a-InGaZnO$_{4}$ (low density, 4.75 g/cc), Ga atom (bonded to 4 O at 1.81 to 1.91 Å) (the lower in coupling of 2 such), melt-quench model no. 1, without defects by LAK on r2SCAN geometries (remark: such values missed their lab check; a learned potential made the glass) => quadrupole coupling C_Q of ⁷¹Ga -21.1 MHz